DFT results

## otherwise H-covered Si(110), reaction Br* + H* → HBr(g) (recombinative desorption) at two bonded surface atoms (Si-Br and Si-H), 1.25 nm² cell
HSE06-D3(BJ)//r2SCAN+rVV10 with a CCSD(T) cluster correction results
remark: r2SCAN+rVV10 missed its lab check on barriers; the saddle may be that of another motion
forward reaction barrier, Ea,fwd: 3.01 eV
energy barrier of the reverse surface reaction, from adsorbed products: 0.01 eV
overall energy barrier including desorption (largest rise from any state to a later one): 3.17 eV

## amorphous HfO2 with 6.7 F/nm², ligand transfer F* + Si(CH3)3(NMe2) → NMe2* + SiF(CH3)3, which hands NMe2 to a top Hf atom (originally bonded to 5 F and 1 O), 1.19 nm² cell
RPBE//r2SCAN+rVV10 results
remark: r2SCAN+rVV10 missed its lab check on barriers; one patch of a glass that a learned potential made; the surface is metastable, as it has a lower form
E(TS) − E(adsorbed state): 1.19 eV
TS energy relative to separated reactants: 1.35 eV
transition-state energy relative to the adsorbed products: 0.67 eV
overall barrier including desorption (largest rise from any state to a later one): 1.35 eV

## bare (101) surface of anatase TiO2, reaction MoO2Cl2 → MoO2Cl* + Cl* (dissociative adsorption), 1.16 nm² cell
r2SCAN+rVV10 results
remark: this method missed its lab check on barriers; a lower path may exist
barrier height referenced to the adsorbed state: 0.18 eV
transition state energy with respect to the isolated reactants: -1.25 eV
reverse activation barrier Ea(rev): 0.54 eV
overall kinetic barrier (largest cumulative energy climb between any state and a later one): 0.18 eV

## InN(0001)-(2×2):H with N adatoms, reaction H(g) + H* → H2(g) (abstraction by a radical) at a surface N adatom, 1.30 nm² cell
HSE06-D3(BJ)//r2SCAN+rVV10 results
remark: r2SCAN+rVV10 missed its lab check on barriers
barrier height referenced to the adsorbed state: 0.36 eV
transition state energy with respect to the isolated reactants: 0.38 eV
energy barrier of the reverse surface reaction, from adsorbed products: 0.12 eV
overall energy barrier including desorption (largest rise from any state to a later one): 0.38 eV